First-principles data

Compound, Space group, System, Theory, Remark, Result
bare W(110), -, "Hf atom (bonded to 4 F, and to W of the surface) of intact adsorbed HfF4, coverage 0.88 per nm²", r2SCAN on r2SCAN+rVV10 geometries, -, Bader charge on Hf in the ground state 2.23 e; atoms-in-molecules (AIM) charge on Hf with the core vacancy present and its charge counted 1.90 e; Bader electron gain ΔN of the adsorbate in response to core ionization (overestimates the transferred charge) 1.20
"EtSH adsorbed on bare cubic TaN(100), distorted", -, "molecular adsorption, coverage 0.65 nm⁻²", r2SCAN+rVV10, "the thin slab distorts; the surface is metastable, as it has a lower form", shortest S_ads–Ta_surf bond distance 2.62 Å; largest change in S–H bond distance upon adsorption 0.014 Å
gaseous tetramethylgermane (GeMe4), -, "C atom (bonded to 3 H and Ge; one of 4 alike), isolated-molecule calculation", r2SCAN on r2SCAN+rVV10 geometries, -, Bader charge on C in the ground state -0.39 e; atoms-in-molecules (AIM) charge on C with the core vacancy present and its charge counted -1.23 e
the gas-phase ion-pair formation e⁻ + NHEt → C2H5⁺ + NH⁻ + e⁻, -, parent molecule: ethylaminyl radical, ωB97M-V//ωB97X-D3(BJ), not checked against measurements, 0 K thermochemical limit for the reaction 11.05 eV
the reaction CH3C(CH2)C(CH2)(CH3)O* → CH3C(CH)C(CH2)(CH3)O* + H* on Ru(0001), -, -, optB88-vdW//rev-vdW-DF2, not checked against measurements, ΔE_rxn (species adsorbed separately) -0.17 eV
(101) face of alpha-cristobalite SiO2 carrying 4.9 hydroxyls per square nanometre as single silanols, -, "surface O atom (bonded to Si, and to Hf of the adsorbate; 0.4 Å below the adsorbate-free surface's top heavy atom) beside the adsorbed product of the step Hf-O-H* + ZnEt2 → Hf-O-ZnEt* + C2H6 (earlier: HfCl4 binds at O-H and loses Cl as HCl, then H2O replaces the grafted group's Cl with OH, releasing HCl (three times)), areal coverage of 0.61 per square nanometer", r2SCAN on r2SCAN+rVV10 geometries, the product may have lower forms, Bader charge on O in the ground state -1.45 e; atoms-in-molecules (AIM) charge on O with the core vacancy present and its charge counted -0.82 e
diamond cubic Si, Fd-3m, "interstitial H next to interstitial O, charge 0, spin 1/2, about Cs symmetry, nucleus: Si with 4 Si at 2.35 to 2.36 Å, 5.68 Å from the atom with the most spin, mean of 2 alike", PBEsol on HSE06 geometries, this charge is never the stable one; probably depends on the cell's size, site spin magnetisation (Voronoi-cell integration) 0.015 electrons
amorphous InGaZnO4 of low density (4.75 g/cm³), -, "O atom (neighbours Ga at 1.85 Å (which has 4 O), Ga at 1.89 Å (4 O), Zn at 1.91 Å (3 O)), defect-free, quenched sample 2, 1 eV broadening, energy scale calibrated to ZnO's measured peak", r2SCAN with a full core hole, such values missed their lab check; a learned potential made the glass, photon energy at which the O K-edge absorption cross section first reaches 0.25 Mb 532.93 eV; normalized first moment of the O K-edge XAS spectrum over 528–548 eV 538.39 eV; O K-edge XAS peak position (1st of 2 peaks) 534.4 eV; O K-edge XAS peak position (peak 2 of 2) 541.1 eV
pristine TiN (100) facet, -, "surface Ti atom (bonded to 5 N, and to O of the adsorbate; 0.1 Å above the adsorbate-free surface's top heavy atom; one of 2 alike) beside intact adsorbed O2, areal coverage of 0.86 per square nanometer", RPBE ΔSCF on r2SCAN+rVV10 geometries, "its lab check passed, but had no case like this", XPS chemical shift of Ti 2p3/2 from the substrate component 0.47 eV
Os, #194, "free-standing wire, 0.96 nm across and running along [2-1-10],, 14 atoms per period", RPBE on rescaled r2SCAN geometries, functionals differ widely on its moments, density of states at the Fermi level 1.24 states/(eV atom)
gaseous WOCl4(SMe2), -, name: tetrachloro(dimethyl sulfide)oxotungsten, ωB97M-V//ωB97X-D3(BJ), DFT may falsely share the charge between the ion's pieces, energy of the optimised cation (weakly bound fragments) relative to the cation at the neutral geometry -0.88 eV
8-formula-unit BaTiO3 perovskite supercell with 6 Ca substituted for Ba, -, "one stress-free SQS supercell, P42mc symmetry, apc ≤ bpc ≤ cpc", PBEsol on r2SCAN+rVV10 geometries, not checked against measurements, mean Born effective charge Z*aa of Ca 2.51 e; average Born dynamical charge of Ca along b 2.51 e; average c-axis Born charge of calcium 2.57 e; mean Born effective charge Z*aa of Ba 2.76 e; average Born dynamical charge of Ba along b 2.76 e; average c-axis Born charge of barium 2.79 e
TiN(001)/a-HfO2/TiN(001) (+5.2 O/nm²), -, O atom (bonded to 3 Hf at 2.05 to 2.09 Å; 4.1 Å into the amorphous HfO2 from the electrode's outer plane) in a stack, PBEsol ΔSCF on r2SCAN geometries, "atoms' shifts narrowly missed their lab check; one small model of the interface; the stack has a lower, rebuilt form; the oxide's binding energies are probably too high", "O 1s XPS peak position in binding energy (EF = 0, calibrated to one measured peak) 530.06 eV"
vacuum-separated ZrO2 (011) slab containing 8 cation layers and constructed from the monoclinic structure (space group P21/c), -, "surface excess of 1 O per 38 Å² on each side, as peroxo species", HSE06 on r2SCAN+rVV10 geometries, not checked against measurements; the k-mesh can miss a band edge, "EA (bulk band edge, mean of both faces) 2.75 eV"
"Mo(110), with half a layer of O in threefold hollows (2×1)", -, "Zr atom (in C9H17N2Zr; bonded to 2 N and 5 C, and to 2 O of the surface) of reacted ZrCp(NMe2)3 (split into C9H17N2Zr (on Mo and O) and C2H6N (on Mo)), coverage 0.89 per nm²", r2SCAN+rVV10, other products may be lower, z coordinate relative to the highest non-hydrogen atom of the slab without adsorbate 1.9 Å
Σ3 (112)[1-10] symmetric tilt grain boundary (coherent twin) in bcc V, -, -, r2SCAN, this method missed its lab check, GB energy 0.2 J/m2; area-normalised excess volume 0.14 Å
clean (0001) surface of cobalt, -, "surface Co atom (bonded to 9 Co, and to C of the adsorbate; level with the adsorbate-free surface's top heavy atom; one of 3 alike) beside the adsorbed product of the step SiMe3* → SiMe2* + Me* (earlier: SiMe3(NMe2) dissociates at its bond to NMe2), areal coverage of 1.19 per square nanometer", PBEsol ΔSCF on r2SCAN+rVV10 geometries, "its lab check passed, but had no case like this; its calibration, in a metal, may not carry over; the product may have lower forms; about the mean of a spin-split line", BE(Co 2p3/2) relative to the Fermi edge with single-line experimental calibration 778.20 eV
Mg/Nb co-substituted wurtzite GaN with cation-site fractions of 25% Mg and 12.5% Nb, -, "zero stress, one Ga30Mg12Nb6N48 special quasirandom structure (SQS)", r2SCAN+rVV10, not checked against measurements, longitudinal acoustic velocity along c (open circuit) 7.26 km s⁻¹
HfMoP, #189, crystal structure from r2SCAN, PBEsol + Boltzmann transport with a constant relaxation time, the same calculation in r2SCAN missed its lab check on Hall coefficients for a constant mean free path; the mean Hall coefficient's sign depends on the scattering that is assumed; so anisotropic that a polycrystal's value can lie far from the mean, ordinary Hall coefficient for B ∥ a and ωcτ ≪ 1 at 295 K (RH < 0 for electrons) 1.64 ×10⁻¹⁰ m³/C; initial slope dρ_H/dB of the ordinary Hall resistivity at 295 K for B ∥ c (negative if electron-like) -7.27 ×10⁻¹⁰ m³/C; direction-averaged ordinary low-field Hall coefficient RH at 295 K (negative for electrons) -1.33 ×10⁻¹⁰ m³/C
cluster of 3 W atoms on the bare AlN(10-10) surface, -, no reaction with the surface, rev-vdW-DF2, the same calculation in r2SCAN+rVV10 missed its lab check, energy of the heaped or upright form less the flat-lying form 1.15 eV
gaseous MoOBr2, -, name: dibromooxomolybdenum, ωB97X-D3(BJ), -, ZPE 0.129 eV
Mo(CO)5(ads) → Mo(CO)4(ads) + CO(ads) on Mo3Si(110) with Si termination, -, -, r2SCAN+rVV10//rev-vdW-DF2, the same calculation in rev-vdW-DF2 missed its lab check; a bond is so stretched that an adsorbate may be little more than its pieces; the saddle is mainly another motion than the bond's breaking, forward activation barrier from the adsorbed reactant 0.26 eV
amorphous HfO2 with 6.7 OH per 100 Å² of surface, -, "reaction Hthd → thd* + H* (by O-H scission; Hthd = 2,2,6,6-tetramethyl-3,5-heptanedione (enol)), lateral cell area: 2.39 nm²", ωB97M-V//r2SCAN+rVV10, not checked against measurements; one patch of a glass that a learned potential made; other bonds change too, energy of the adsorbed products relative to the separated reactants -1.86 eV
gas-phase reaction ReCl6 → ReCl5 + Cl, -, -, a collision-limit estimate on ωB97M-V//PBE0-D3(BJ), not checked against measurements; spin-orbit coupling is treated only roughly, log10 of the upper limit to the high-pressure-limit rate constant (s⁻¹) at 200 °C 6.9; log10 of the upper limit to the high-pressure-limit rate constant (s⁻¹) at 300 °C 8.7; log10 of the upper limit to the high-pressure-limit rate constant (s⁻¹) at 400 °C 9.9